HSE06 gives a substitutional Zr impurity at the Al site (Zr(Al)) in w-AlN (defect charge of +1) a d_Zr–N (3 nearest N) of 2.02 Å, a k_stretch(Zr–N) for the 3 nearest N atoms of 15.3 eV/Å², a Zr–N distance (4th nearest N atom) of 2.06 Å and a spring constant along the line from zirconium to the 4th closest nitrogen atom of 12.0 eV/Å².